Computed values

Hf3NbCN2 (Imm2)
functional: MACE-MPA-0 (machine-learned potential)
bulk modulus K: 237 GPa

MgZrPdZn (F-43m)
functional: PBEsol
bulk modulus K: 114 GPa

Zn2Cd4S5Se (P1)
functional: Stillinger-Weber (force field)
bulk modulus K: 65 GPa

Ba3SrSe3Te (Pmmm)
functional: MACE-MPA-0 (machine-learned potential)
bulk modulus K: 38 GPa

MoIr5Al4 (P4/mmm)
functional: PBEsol
bulk modulus K: 263 GPa

ScPd4Au3 (I4/mmm)
functional: PBEsol
bulk modulus K: 176 GPa

La2Ni2AsP (P-6m2)
functional: PET-OMat-S (machine-learned potential)
bulk modulus K: 101 GPa

CoPdHf3Si4 (Cm)
functional: PET-OMat-S (machine-learned potential)
bulk modulus K: 159 GPa

CoAlO4 (Cmmm)
functional: MACE-MPA-0 (machine-learned potential)
bulk modulus K: 149 GPa

CdHg2Zn3Te6 (P31m)
functional: MACE-MPA-0 (machine-learned potential)
bulk modulus K: 39 GPa

Zr3TiSe8 (R-3m)
functional: rev-vdW-DF2
bulk modulus K: 32 GPa

Ti4Au4AlTl3 (P-43m)
functional: HISS
bulk modulus K: 126 GPa

Cu5PdIn2SnSb (Pm)
functional: MACE-MPA-0 (machine-learned potential)
bulk modulus K: 76 GPa

AlTe (Fm-3m)
functional: PET-OMat-S (machine-learned potential)
bulk modulus K: 53 GPa

NiBiO4 (I4_1md)
functional: MACE-MPA-0 (machine-learned potential)
bulk modulus K: 102 GPa

CdHg4S2Se3 (Cm)
functional: Stillinger-Weber (force field)
bulk modulus K: 57 GPa

MgNi2P2 (I4/mmm)
functional: PBEsol
bulk modulus K: 147 GPa

SrBa2NSb (P4/mmm)
functional: r²SCAN
bulk modulus K: 43 GPa

Ca3PBrCl2 (P4/mmm)
functional: PET-OMAD-S (machine-learned potential)
bulk modulus K: 44 GPa

Ta3IrRh2 (P4/mmm)
functional: PET-MAD-S 1.6 (machine-learned potential)
bulk modulus K: 220 GPa

K2Rb3AuO2Te (Pmm2)
functional: r²SCAN
bulk modulus K: 23 GPa

SrTaNO2 (I4cm)
functional: PBEsol
bulk modulus K: 155 GPa

MnCoCdSi (P4mm)
functional: MACE-MPA-0 (machine-learned potential)
bulk modulus K: 111 GPa

LiNbCoAl (F-43m)
functional: HSE06
bulk modulus K: 162 GPa

AuSnSb2 (I-42d)
functional: PET-MAD-S 1.6 (machine-learned potential)
bulk modulus K: 53 GPa

Li3WO3F3 (R3)
functional: PBEsol
bulk modulus K: 65 GPa

Cs2RbK2LiBi2 (R3m)
functional: PBEsol
bulk modulus K: 11 GPa

La2Au6Al (P-3m1)
functional: PBEsol
bulk modulus K: 107 GPa

Hf2SnS5Se (Cm)
functional: rVV10
bulk modulus K: 35 GPa

Co3Ni2Ag (P-6m2)
functional: PET-OMat-S (machine-learned potential)
bulk modulus K: 167 GPa

Ag2Rh2Pt5 (Imm2)
functional: PBEsol
bulk modulus K: 239 GPa

ZrIr2Cu (P4/mmm)
functional: HSE06
bulk modulus K: 235 GPa